Simulation summary

PBEsol run on MgAg2Zn [Fm-3m], Cd substituting for Mg, 1 in 8 finished: density of states within about 0.4 eV of the Fermi energy = 0.271 states/eV per atom
MS1 run on CrMoPt2Pd2 [Pmm2] finished: density of states within about 0.4 eV of the Fermi energy = 0.757 states/eV per atom
MS0 run on Ca2GaBi4 [I4/mmm] (remark: doubtful) finished: density of states within about 0.4 eV of the Fermi energy = 0.414 states/eV per atom
PBEsol run on CoPd [P-6m2], palladium-site nickel (Ni_Pd) (site 1 of 2), dopant: Ni, 6.25% finished: density of states within about 0.4 eV of the Fermi energy = 1.087 states/eV per atom, spin polarization near the Fermi level = -60.86 %, total magnetic moment per cell = 34.06 μB, largest local spin magnetic moment μ_spin = 1.987 μB
PBEsol run on YHfCo4 [F-43m], neutral cobalt-on-hafnium antisite (Co_Hf), periodic cell with 24 atoms finished: density of states within about 0.4 eV of the Fermi energy = 1.312 states/eV per atom, spin polarization near the Fermi level = -50.04 %, largest local spin magnetic moment μ_spin = 1.554 μB
SOGGA run on Zr2Pt2GaAl [Amm2] finished: density of states within about 0.4 eV of the Fermi energy = 0.635 states/eV per atom
PBEsol+SOC run on VSn2PtS7Te [Cm] finished: density of states within about 0.4 eV of the Fermi energy = 0.420 states/eV per atom, largest local spin magnetic moment μ_spin = 1.336 μB, largest single-atom μ_orb (magnitude) = 0.048 μB
r2SCAN+D3(BJ) run on NbMo3S4Se4 [P-6m2], molybdenum-site antimony (Sb_Mo) (next to 3 S and 3 Se), dopant: Sb, 8.33% finished: density of states within about 0.4 eV of the Fermi energy = 0.279 states/eV per atom
OFR2 run on MgScPdNi [F-43m], neutral Ni vacancy, 32-atom cell finished: density of states within about 0.4 eV of the Fermi energy = 0.620 states/eV per atom
r2SCAN+rVV10 run on Fe2AlGe [Pm-3m], neutral aluminum-on-germanium antisite (Al_Ge) (site 2 of 2), periodic cell with 32 atoms finished: density of states within about 0.4 eV of the Fermi energy = 0.617 states/eV per atom, spin polarization near the Fermi level = -38.77 %, total magnetic moment per cell = 3.978 μB, largest local spin magnetic moment μ_spin = 1.032 μB
rMS-RPBEl run on InNiSn [F-43m] finished: density of states within about 0.4 eV of the Fermi energy = 0.374 states/eV per atom
PBEsol run on Zr2Ti3CrN6 [C2/m], neutral Ti vacancy (site 1 of 2), 24-atom cell finished: density of states within about 0.4 eV of the Fermi energy = 0.366 states/eV per atom, spin polarization near the Fermi level = -1.37 %, total magnetic moment per cell = 3.589 μB, largest local spin magnetic moment μ_spin = 1.816 μB
LDA run on Y5Sb3 [P6_3/mcm], neutral yttrium vacancy (V_Y) (15-fold site), periodic cell with 32 atoms finished: density of states within about 0.4 eV of the Fermi energy = 0.853 states/eV per atom
SCAN run on Ag5Cu2Al7 [P-6m2] finished: density of states within about 0.4 eV of the Fermi energy = 0.255 states/eV per atom
HSE06 run on La8As3PS4 [R-3m], neutral arsenic-on-sulfur antisite (As_S) (site 2 of 2), periodic cell with 32 atoms finished: density of states within about 0.4 eV of the Fermi energy = 0.295 states/eV per atom
r2SCAN run on Al3B4N6As [R3m], boron-site germanium (Ge_B) (site 1 of 4), dopant: Ge, 6.25% finished: density of states within about 0.4 eV of the Fermi energy = 0.057 states/eV per atom
r2SCAN run on Sc4InC2S [P-6m2], indium-site zinc (Zn_In), substituted fraction x = 1/4 finished: density of states within about 0.4 eV of the Fermi energy = 0.313 states/eV per atom
r2SCAN run on Hf10In3Sb3 [P-62m] finished: density of states within about 0.4 eV of the Fermi energy = 0.575 states/eV per atom
HSEsol run on Mg2Ag3In [Cmmm], indium-site gallium (Ga_In), dopant: Ga, 25% finished: density of states within about 0.4 eV of the Fermi energy = 0.215 states/eV per atom
HSE06 run on Zr4Ru [I4/m], neutral ruthenium-on-zirconium antisite (Ru_Zr), periodic cell with 25 atoms finished: density of states within about 0.4 eV of the Fermi energy = 0.748 states/eV per atom
PBEsol run on Nb6Mo5Al [Immm] finished: density of states within about 0.4 eV of the Fermi energy = 0.646 states/eV per atom, modulus of rigidity (Hill average) = 79.95 GPa, Hill-averaged Young's modulus = 213.5 GPa, Poisson's ratio from the Hill-averaged bulk and shear moduli = 0.335, speed of sound (longitudinal, polycrystalline) = 5.984 km/s, transverse sound velocity vt of the polycrystalline aggregate = 2.979 km/s
r2SCAN run on Sc2InN [R-3m], neutral Sc vacancy, 28-atom cell finished: density of states within about 0.4 eV of the Fermi energy = 0.476 states/eV per atom
N12 run on YPd4Al3 [R-3m], aluminum-site germanium (Ge_Al) (7-fold site), substituted fraction x = 1/12 finished: density of states within about 0.4 eV of the Fermi energy = 0.446 states/eV per atom
HSE06 run on TiTaNiAl5 [P4/mmm], aluminum-site germanium (Ge_Al) (next to 8 Al and 4 Ta), substituted fraction x = 1/20 finished: density of states within about 0.4 eV of the Fermi energy = 0.370 states/eV per atom, spin polarization near the Fermi level = -8.76 %, total magnetic moment per cell = 9.851 μB, largest local spin magnetic moment μ_spin = 1.142 μB
r2SCAN+D3(BJ)-ATM run on Ta2V3W [R-3m], neutral tantalum vacancy (Vac_Ta), periodic cell with 24 atoms finished: density of states within about 0.4 eV of the Fermi energy = 0.931 states/eV per atom
HSE06 run on Ca2RhAl3 [R-3m], neutral rhodium-on-aluminum antisite (Rh_Al), periodic cell with 24 atoms finished: density of states within about 0.4 eV of the Fermi energy = 0.434 states/eV per atom
r2SCAN+rVV10 run on Zr8GaCo3 [P422] finished: density of states within about 0.4 eV of the Fermi energy = 1.186 states/eV per atom, energy of mixing ΔE_mix (reference states: Zr2Co and Zr2Ga, both in space group I4/mcm) = 41.56 meV atom⁻¹
r2SCAN+SOC run on SrLa4Mg [P4/mmm] finished: density of states within about 0.4 eV of the Fermi energy = 1.302 states/eV per atom
PBEsol run on Zr4Co7Ge3Si3 [R3m], neutral cobalt vacancy (V_Co) (6-fold site), periodic cell with 34 atoms (remark: doubtful: the average over energy may be far from the value at the Fermi level itself, and can even change the other way) finished: density of states within about 0.4 eV of the Fermi energy = 0.538 states/eV per atom
PBEsol run on SnSi2As4 [P-42m], neutral Si interstitial, 28-atom cell finished: density of states within about 0.4 eV of the Fermi energy = 0.149 states/eV per atom
HSE06 run on Sn5BiSe6 [C2/m], tin-site indium (In_Sn) (site 3 of 3), substituted fraction x = 1/20 (remark: doubtful: the cells may differ in a second way, such as a distortion that only some of them made, so their differences needn't come from the stated change) finished: density of states within about 0.4 eV of the Fermi energy = 0.248 states/eV per atom
HSE06 run on Zr7C3N4 [C2/m] finished: density of states within about 0.4 eV of the Fermi energy = 0.217 states/eV per atom